{"compound": "hydroxylated cubic bixbyite Y2O3(111) (3.1 bridging OH/nm²)", "system": "surface Y atom (bonded to 5 O, and to 2 O of the adsorbate; 1.4 Å below the adsorbate-free surface's top heavy atom) beside reacted acetylacetone (enol) (split into C5H7O2 (on Y) and H (on O)), areal coverage of 0.52 per square nanometer", "method": "r2SCAN+rVV10", "remark": "other products may be lower", "minimum Y–O bond length [Å]": 2.17, "largest bond length d(Y–O) [Å]": 2.49, "min. Y-O bond length (O in adsorbate) [Å]": 2.39, "longest surface–adsorbate Y–O bond [Å]": 2.72}